{"compound": "ordered Ba0.5Ca0.5As0.5P0.5", "space_group": "P3m1", "method": "PBEsol", "bulk modulus B [GPa]": 45}
{"compound": "CsLi2BiBr6", "space_group": "R-3", "method": "r²SCAN", "harmonic mean of the directional hole effective masses [m₀]": 2.315}
{"compound": "VIr6Rh", "space_group": "P4/mmm", "method": "r2SCAN+rVV10", "DOS within ~0.4 eV of E_F [states/eV per atom]": 0.872}
{"compound": "AlSiP3", "space_group": "Pnma", "system": "As atom occupying a P lattice site (As_P) (2-fold site), 1/24 substitution", "method": "HSE06", "lattice parameter a [Å]": 5.875, "unit cell dimension b [Å]": 9.875, "unit cell dimension c [Å]": 6.105, "⟨d⟩ from the doped site to its 2 NNs [Å]": 2.348, "lattice volume change on a per-atom basis [%]": 0.472}
{"compound": "Zr3NbSi4C8", "space_group": "Pm", "method": "OFR2", "DOS within ~0.4 eV of E_F [states/eV per atom]": 0.226}
{"compound": "ordered MoSSe0.5Te0.5", "space_group": "Pm", "system": "atomically thin sheet, layer number N = 1", "method": "HSE06+D3(BJ)", "computed band gap E_g [eV]": 1.8}
{"compound": "InGa4P2N2Sb", "space_group": "Cm", "method": "PET-OMat-S (machine-learned potential)", "longitudinal wave velocity of the polycrystalline aggregate [km/s]": 5.198, "S-wave velocity of the polycrystalline material [km/s]": 2.968, "Debye characteristic temperature from elastic data [K]": 367.4}
{"compound": "Y2ZnGeN4", "space_group": "Pm", "system": "S atom occupying a N lattice site (S_N) (next to 2 Ge), 1/16 substitution", "method": "LDA", "remark": "doubtful: it includes the strain energy of another functional's geometry", "substitutional energy [eV]": -1.4}